DFT results

When BaAl2Cd2 (space group I4/mmm, no. 139) is calculated with DFT-HSE06, the min. optical phonon freq. at Γ (imag. as negative) is 46.67 cm⁻¹.

When SrMn2Sb2 (space group P-3m1, no. 164) (+2% biaxial strain in the (0001) plane) is calculated with DFT-r2SCAN (remark: not the ground state; doubtful: it relaxed to a cell whose proportions differ from the given one's by over 8%), the min. optical phonon freq. at Γ (imag. as negative) is 60.13 cm⁻¹.

We ran BEEF-vdW on Rh3Ga2Al (space group P4/mmm, no. 123) and found that its min. optical phonon freq. at Γ (imag. as negative) is 80.95 cm⁻¹.

We ran DFT-r2SCAN on ordered Sc0.4In0.4Al0.2N (space group R3m, no. 160) and found that its min. optical phonon freq. at Γ (imag. as negative) is 85.96 cm⁻¹ and its phonon thermal conductivity perpendicular to the c-axis at 300 K is 7.203 W/(m·K).